First-principles data

compound, space group, theory, remark, enthalpy of mixing ΔH_mix from the R3c end members AlInO3 and GaInO3 [meV/atom]
In2GaAlO6, R3, PBE+D3(BJ), doubtful: it includes the strain energy of another functional's geometry, 4.120